Simulation summary

Formula	Case	Functional	Remark	BE(In 3d5/2) relative to E_vac of the surface prior to adsorption (single-line experimental calibration) [eV]
fluorinated bixbyite In₂O₃(111) slab with 3.4 bridge-site F atoms per nm² of surface	surface In atom (bonded to 5 O, and to O of the adsorbate; 1.6 Å below the adsorbate-free surface's top heavy atom) beside reacted acetylacetone (enol) (split into C5H7O2 (on In) and H (on O)), areal coverage of 0.56 per square nanometer	r²SCAN ΔSCF on r²SCAN+rVV10 geometries	its lab check passed, but had no case like this; its calibration, in a metal, may not carry over; other products may be lower	449.98